Simulation summary

Compound	Symmetry	Functional	Formation enthalpy [eV/atom]
SrAuGa6	P4/mmm	optB88-vdW	-0.37
ScRhIn5	P4/mmm	PET-MAD-S 1.6 (machine-learned potential)	-0.46
UCuP2	P4/nmm	DFT-r2SCAN	-0.81
ZnHgMgSe3	Imm2	DFT-PBEsol	-0.69
Ni6Pt2Fe6CoMn	Cm	PET-OMat-S (machine-learned potential)	-0.05
RhTa	Pmma	PET-OMAD-S (machine-learned potential)	-0.47
MoNbSe4	Pmmn	r2SCAN+D3(BJ)	-0.86
ZrHfO6	Pm	r2SCAN+D3(BJ)	-2.72